First-principles data

compound, symmetry, method, remark, ΔE_mix vs. P4/mmm Hf₃Fe₂Ni and P4/mmm Ti₃Fe₂Ni [meV/atom]
HfTi5Fe4Ni2, I4/mmm, AM05, doubtful: it includes the strain energy of another functional's geometry, 21.07